DFT results

crystal, space group, method, shortest Se–O distance [angstrom], shortest Pm–O distance [angstrom], shortest Cs–O distance [angstrom]
trigonal CsPm(SeO4)2, "P-3, trigonal", r²SCAN, 1.62, 2.33, 3.32